{"compound": "LaRhPtIn2", "space_group": "#129", "method": "r2SCAN meta-GGA", "electric field gradient V_zz at Pt [×10²¹ V/m²]": -2.99, "η_Q(Pt)": 0.00}
{"compound": "SrAuScTe3", "space_group": "#11", "method": "r2SCAN+rVV10", "electric field gradient V_zz at Au [×10²¹ V/m²]": 7.71, "η_Q(Au)": 0.73}
{"compound": "La2RhIrAs2O2", "space_group": "P-4m2", "method": "r2SCAN meta-GGA", "electric field gradient V_zz at Ir [×10²¹ V/m²]": 2.20, "η_Q(Ir)": 0.00, "magnitude of e²qQ/h at the Ir site [MHz]": 43.5, "highest NQR transition frequency for Ir [MHz]": 21.7}
{"compound": "W3Ir2N", "space_group": "#213", "method": "r2SCAN meta-GGA", "electric field gradient V_zz at Ir [×10²¹ V/m²]": 3.64, "η_Q(Ir)": 0.00, "magnitude of e²qQ/h at the Ir site [MHz]": 71.8, "highest NQR transition frequency for Ir [MHz]": 35.9}
{"compound": "Zr3MnIr2", "space_group": "#123", "method": "r2SCAN meta-GGA", "electric field gradient V_zz at Ir [×10²¹ V/m²]": -10.6, "η_Q(Ir)": 0.00}
{"compound": "La6AuGa", "space_group": "#139", "method": "r2SCAN meta-GGA", "electric field gradient V_zz at Au [×10²¹ V/m²]": -6.09, "η_Q(Au)": 0.00, "magnitude of e²qQ/h at the Au site [MHz]": 80.6, "highest NQR transition frequency for Au [MHz]": 40.3}
{"compound": "Tl2BiNpS4", "space_group": "#10", "method": "r2SCAN+rVV10", "electric field gradient V_zz at Bi [×10²¹ V/m²]": 7.18, "η_Q(Bi)": 0.77, "magnitude of e²qQ/h at the Bi site [MHz]": 73.2, "highest NQR transition frequency for Bi [MHz]": 11.6}
{"compound": "Sr8Ag2Ga", "space_group": "#8", "method": "r2SCAN meta-GGA", "electric field gradient V_zz at Ag [×10²¹ V/m²]": -6.78, "η_Q(Ag)": 0.76, "electric field gradient V_zz at Ga [×10²¹ V/m²]": 5.87, "η_Q(Ga)": 0.08, "magnitude of e²qQ/h at the Ga site [MHz]": 24.3, "highest NQR transition frequency for Ga [MHz]": 12.1}